Calculated properties

monoclinic Zr<sub>2</sub>Ti<sub>2</sub>Te<sub>3</sub>Se<sub>4</sub>S [Pm]; MACE-MPA-0 (machine-learned potential) (remark: doubtful: it includes the strain energy of another functional's geometry); excess enthalpy over a mechanical mixture of P2/m ZrTiSe<sub>2</sub>S<sub>2</sub> and P2/m ZrTiTe<sub>2</sub>Se<sub>2</sub>: 10.82 meV per atom